We ran HSE06 + transition-state theory with r²SCAN prefactors on O vacancy in amorphous In–Ga–O with a cation ratio In:Ga of 1:1 (180-atom sample no. 5) (remark: a learned potential made the glass; not checked against measurements) and found that its E_a(D) of the defect (q = +2, 100–400 °C) is 0.92 eV and its log10 of the pre-exponential factor of the diffusion coefficient in cm²/s, q = +2, from 100 to 400 °C is -2.0. When TiCl4 adsorbed on bare W(110) slab (1.13 nm² cell) is calculated with transition-state theory on r²SCAN+rVV10, the Arrhenius activation energy for molecular desorption (250 °C) is 3.68 eV, the log10(ν_des / s⁻¹) for desorption of the intact molecule at 250 °C is 17.4, the log10(k_des/s⁻¹) for molecular desorption at 150 °C is -26.5, the log10(k_des/s⁻¹) for molecular desorption at 250 °C is -18.1, the log10(k_des/s⁻¹) for molecular desorption at 350 °C is -12.4 and the log10(k_des/s⁻¹) for molecular desorption at 450 °C is -8.4.